Calculated properties

removal of one chlorine atom from an isolated SiCl2(OH)2 molecule to leave SiCl(OH)2
functional: ωB97M-V//ωB97X-D3(BJ)
remark: not checked against measurements
energy required to break the bond at T = 0 K: 5.00 eV

removal of one hydrogen atom from an isolated HfHCl2 molecule to leave HfCl2
functional: CCSD(T)//ωB97X-D3(BJ)
remark: not checked against measurements; spin-contaminated
energy required to break the bond at T = 0 K: 2.96 eV

the gas-phase dissociation ZrCp(OH) → ZrCp + OH
functional: PBE0-D3(BJ)//ωB97X-D3(BJ)
remark: not checked against measurements; a ground state's spin is unsure
energy required to break the bond at T = 0 K: 5.44 eV

gas-phase dissociation Se(vinyl) → Se + C2H3
functional: r2SCAN-D4//ωB97X-D3(BJ)
remark: not checked against measurements
energy required to break the bond at T = 0 K: 3.21 eV

the gas-phase dissociation MoSF3 → MoSF2 + F
functional: r2SCAN-D4//ωB97X-D3(BJ)
remark: not checked against measurements
energy required to break the bond at T = 0 K: 4.84 eV

gas-phase dissociation Cu(acac)(OH2) → Cu(OH2) + acac, acac: acetylacetonato
functional: r2SCAN-D4//ωB97X-D3(BJ)
remark: not checked against measurements
energy required to break the bond at T = 0 K: 3.94 eV

removal of one fluorine atom from an isolated CF3I molecule to leave CF2I
functional: r2SCAN-D4//ωB97X-D3(BJ)
remark: not checked against measurements
energy required to break the bond at T = 0 K: 4.98 eV

the gas-phase dissociation CrF3 → CrF2 + F
functional: B2GP-PLYP-D3(BJ)//ωB97X-D3(BJ)
remark: not checked against measurements
energy required to break the bond at T = 0 K: 4.54 eV

the gas-phase dissociation HfF2(OH)2 → HfF2(OH) + OH
functional: PBE0-D3(BJ)//ωB97X-D3(BJ)
remark: not checked against measurements
energy required to break the bond at T = 0 K: 5.57 eV

removal of one fluorine atom from an isolated TiF2(OH)2 molecule to leave TiF(OH)2
functional: CCSD(T)//ωB97X-D3(BJ)
remark: not checked against measurements
energy required to break the bond at T = 0 K: 5.79 eV

removal of one iodine atom from an isolated NI2 molecule to leave NI
functional: PBE0-D3(BJ)//ωB97X-D3(BJ)
remark: not checked against measurements
energy required to break the bond at T = 0 K: 1.31 eV

the gas-phase dissociation SiH3Ph → SiH3 + Ph
functional: CCSD(T)//ωB97X-D3(BJ)
remark: not checked against measurements
energy required to break the bond at T = 0 K: 4.16 eV